Relaxed structures from a DFT study of these cases:
- an N dangling bond (backed by two Si and one Ga) with added F near the interface of Si3N4 on the polar faces of Al0.25Ga0.75N
- an N dangling bond (backed by two Si and one Ga) near the interface of Si3N4 on the polar faces of Al0.25Ga0.75N

They can include metastable forms and reference structures, such as a clean host or a free molecule. Learned potentials proposed many of the starting structures, and made any amorphous part.

A periodic cell (Al20FGa55H20N146Si50, charge +2), relaxed in HSE06:
292
Lattice="11.4786 0 0 -0.4415 11.4701 0 -0.3003 -0.2072 23.7841" pbc="T T T"
H 7.302 10.312 0.019
N 10.199 1.202 0.471
N 0.038 6.634 0.531
N 9.171 4.409 0.676
N 6.99 1.982 0.794
N 3.831 2.718 0.829
N 0.748 3.526 0.835
N 6.086 5.029 0.76
N 2.126 8.904 0.84
N 10.565 9.685 0.823
N 4.302 11.081 0.768
N 8.304 7.374 0.918
N 5.244 8.045 0.91
N 1.64 0.426 0.981
N 3.092 5.807 0.989
N 7.471 10.422 1.006
Ga 8.74 2.501 1.247
Ga 10.135 7.863 1.335
Al 9.251 10.97 1.32
Ga 6.543 0.276 1.423
Ga 3.38 0.899 1.445
Al 0.391 1.691 1.361
Ga 5.691 3.193 1.401
Ga 10.946 4.876 1.396
Ga 7.835 5.576 1.443
Ga 1.771 7.066 1.381
Al 0.836 10.181 1.425
Ga 2.57 4.077 1.463
Al 4.78 6.276 1.456
Ga 6.989 8.634 1.547
Ga 3.904 9.334 1.496
N 9.232 10.939 3.235
N 0.364 1.757 3.273
N 8.796 2.517 3.251
N 10.968 4.848 3.307
N 10.107 7.844 3.292
N 0.867 10.082 3.327
N 6.531 0.208 3.37
N 3.497 0.959 3.386
N 5.665 3.323 3.356
N 2.58 4.061 3.405
N 7.828 5.549 3.365
N 4.825 6.329 3.371
N 1.739 7.115 3.368
N 3.902 9.325 3.419
N 6.952 8.614 3.453
Ga 1.691 0.45 3.926
Ga 10.1 1.243 3.942
Ga 7.003 2.014 3.929
Al 3.046 5.833 3.93
Ga 10.55 9.65 3.931
Ga 3.912 2.758 3.992
Ga 0.804 3.524 3.967
Ga 9.205 4.288 3.951
Al 6.094 5.056 3.976
Ga -0.032 6.609 3.993
Ga 8.335 7.343 3.977
Al 5.22 8.083 4.014
Al 2.146 8.86 3.999
Ga 7.458 10.436 3.969
Ga 4.352 11.145 4.037
N 1.704 0.463 5.895
N 10.107 1.23 5.893
N 6.996 1.961 5.902
N 3.903 2.754 5.935
N 0.785 3.544 5.921
N 9.26 4.301 5.9
N 6.113 5.044 5.862
N 3.006 5.844 5.853
N -0.022 6.56 5.941
N 8.344 7.362 5.912
N 5.198 8.129 5.893
N 2.171 8.854 5.899
N 10.547 9.653 5.881
N 7.431 10.457 5.92
N 4.376 11.133 5.989
Al 6.559 0.215 6.529
Ga 8.771 2.499 6.51
Ga 5.68 3.26 6.533
Ga 2.576 4.054 6.523
Al 10.991 4.803 6.519
Ga 7.883 5.56 6.493
Ga 4.782 6.322 6.515
Al 1.729 7.096 6.492
Ga 10.122 7.875 6.528
Ga 6.984 8.645 6.497
Al 3.903 9.365 6.521
Ga 0.841 10.148 6.548
Ga 9.221 10.917 6.536
Ga 3.462 0.967 6.564
Ga 0.394 1.737 6.556
N 6.551 0.217 8.437
N 11.004 4.791 8.418
N 7.84 5.555 8.432
N 1.738 7.096 8.385
N 6.956 8.625 8.443
N 3.933 9.33 8.415
N 3.438 1.007 8.534
N 0.432 1.699 8.53
N 8.771 2.5 8.456
N 5.646 3.285 8.501
N 2.622 4.009 8.49
N 4.835 6.316 8.48
N 10.12 7.911 8.471
N 0.861 10.195 8.526
N 9.226 10.913 8.488
Ga 9.211 4.309 9.019
Al 6.122 5.038 9.042
Ga -0.029 6.604 9.02
Ga 8.327 7.364 9.003
Al 5.235 8.092 9.022
Ga 4.326 11.133 9.048
Ga 10.103 1.231 9.101
Ga 6.999 1.996 9.088
Al 3.911 2.764 9.096
Ga 0.849 3.514 9.121
Ga 3.031 5.817 9.084
Ga 2.166 8.859 9.106
Ga 7.444 10.405 9.069
Al 1.732 0.456 9.167
Ga 10.572 9.693 9.179
N 9.21 4.312 10.945
N 6.147 5.011 10.946
N -0.005 6.642 10.949
N 8.359 7.39 10.915
N 5.223 8.085 10.916
N 10.093 1.285 11.044
N 3.923 2.776 11.023
N 2.976 5.836 11.049
N 7.452 10.403 11.032
N 4.28 11.048 10.998
N 1.723 0.46 11.115
N 7.059 1.974 11.078
N 0.828 3.495 11.129
N 2.192 8.805 11.081
N 10.577 9.756 11.206
Ga 10.976 4.868 11.519
Ga 4.798 6.276 11.539
Ga 6.493 0.148 11.577
Al 8.821 2.574 11.573
Ga 5.711 3.243 11.601
Ga 7.889 5.628 11.557
Ga 10.112 7.903 11.589
Ga 6.997 8.596 11.554
Al 3.94 9.264 11.598
Ga 3.52 0.966 11.659
Al 0.364 1.708 11.653
Al 1.677 7.074 11.669
Ga 9.148 11.021 11.743
Ga 2.598 4.055 11.75
Ga 0.953 10.114 11.855
H 0.273 1.506 13.235
H 3.969 1.209 13.312
N 6.087 -0.11 13.396
N 9.048 2.924 13.367
N 6.976 8.274 13.449
N 10.808 5.204 13.451
N 8.131 5.799 13.462
N 4.987 6.102 13.454
N 10.003 7.819 13.49
N 1.404 7.14 13.557
N 4.055 8.678 13.557
N 2.914 4.264 13.699
N 9.026 -0.02 13.793
N 5.482 3.14 13.76
N 1.567 9.819 13.818
H -0.015 4.533 13.869
Si 9.165 4.551 13.913
H 4.276 9.617 13.929
Si 8.402 7.428 14.006
Si 5.487 7.622 14.043
Si -0.216 6.832 14.121
Si 4.516 4.683 14.237
H 0.417 2.654 14.305
F 6.662 3.73 14.334
Si 2.391 8.345 14.318
H 9.325 10.963 14.344
Si 5.547 1.24 14.37
Si 8.819 1.71 14.536
Si 6.96 11.146 14.462
N 0.508 3.381 15.027
N 7.218 1.347 15.06
Si 0.882 10.588 15.113
Si 2.094 3.933 15.179
N 1.514 0.796 15.379
N 10.664 10.641 15.538
N 9.181 4.324 15.583
N 8.459 7.862 15.712
N 4.628 0.458 15.751
N 10.054 1.821 15.78
N 3.284 2.78 15.763
N 5.684 7.641 15.755
N 6.579 10.169 15.79
N -0.403 6.793 15.87
Si 10.563 3.447 16.037
N 4.661 4.846 15.956
N 2.805 8.036 16.01
Si -0.132 0.801 16.131
Si 3.017 1.157 16.124
H 8.997 5.114 16.185
N 1.907 5.267 16.284
Si 7.027 8.583 16.297
Si 4.371 7.929 16.75
N 1.28 10.019 16.747
Si 9.793 7.589 16.755
Si 5.267 10.865 16.772
H 6.383 2.04 16.89
Si 4.537 3.364 16.856
Si 0.438 5.754 17.025
Si 3.405 5.415 17.076
Si -0.368 10.199 17.16
N 4.233 9.578 17.368
N 11.032 4.211 17.472
Si 2.501 9.159 17.452
N 5.665 2.341 17.554
H 6.8 6.051 17.697
N 2.573 1.355 17.776
N 10.294 8.917 17.796
N -0.138 0.32 17.863
N 6.83 0.123 18.023
N 9.392 6.439 17.95
N 4.042 6.71 17.959
N 7.07 8.767 18.009
H 1.849 0.706 18.07
N 3.481 4.004 18.057
H 8.733 2.139 18.528
N 0.581 6.748 18.451
Si 7.92 5.997 18.652
Si 7.357 10.363 18.729
Si 2.66 2.724 18.808
Si 10.043 3.889 18.916
Si 5.891 1.277 19.009
N 9.638 2.208 18.982
N 8.347 4.434 19.2
Si 10.549 6.521 19.244
N 2.099 8.844 19.18
Si 10.355 0.687 19.282
N 8.967 10.678 19.346
Si 10.095 9.303 19.493
Si 6.495 8.129 19.576
Si 4.266 6.292 19.683
N 4.974 -0.065 19.803
N 1.296 3.032 19.828
Si 1.589 7.268 19.79
N 10.927 4.98 19.935
N 3.823 2.287 19.957
N 5.408 4.907 20.013
N 2.553 5.861 20.117
N 7.487 6.86 20.105
N 4.886 7.932 20.123
N 6.388 2.491 20.208
N 9.879 7.783 20.181
N 6.633 9.76 20.17
N 2.13 0.328 20.337
Si 7.102 4.055 20.295
N -0.033 9.892 20.437
Si 1.709 10.069 20.413
Si 1.121 4.663 20.472
Si 3.764 0.726 20.648
Si 4.888 3.368 20.609
Si 4.778 9.746 20.653
Si 1.117 1.596 20.908
N 10.981 0.933 20.998
H -0.392 10.701 20.959
Si 8.677 7.376 21.331
N 0.684 7.362 21.395
H 0.146 8.227 21.352
N 3.13 9.903 21.508
Si 7.252 10.097 21.771
N 8.365 0.279 22.021
N 7.338 4.321 22.03
N 0.771 4.828 22.184
N 9.538 6.027 22.211
N 8.182 8.743 22.181
N 4.058 0.944 22.323
N 4.497 3.644 22.261
N 5.52 10.152 22.251
H 7.563 0.825 22.352
Si 9.802 1.253 22.381
N 1.657 2.29 22.397
N 10.103 3.034 22.379
H 5.449 6.133 22.383
Si -0.177 6.239 22.497
Si 8.95 4.403 22.689
Si 5.757 4.748 22.793
Si 4.046 10.834 22.804
Si 3.416 2.412 22.895
Si 0.356 3.347 22.896
H 1.894 8.682 23.604
H 10.214 9.459 23.585
H 7.947 7.333 23.694
H 4.979 7.893 23.676
